{"formula": "clean Pt(111)", "case": "surface Pt atom (bonded to 9 Pt, and to N of the adsorbate; 0.1 Å above the adsorbate-free surface's top heavy atom; one of 2 alike) beside the adsorbed product of the step NH3 → NH2* + H* (NH3 dissociates at a bond to H), coverage 0.94 per nm²", "xc": "r²SCAN ΔSCF on r²SCAN+rVV10 geometries", "remark": "the program warned about the relaxation's electronic state; the product may have lower forms", "Pt 4f7/2 core-level binding energy (CLBE, Fermi-level reference, aligned to one measured peak) [eV]": 71.39, "ΔBE(Pt 4f7/2) vs. the substrate peak [eV]": 0.32, "initial-state term of ΔEB(Pt 4f7/2) relative to the substrate line [eV]": 0.13, "final-state contribution to the Pt 4f7/2 core-level shift relative to the substrate peak [eV]": 0.19}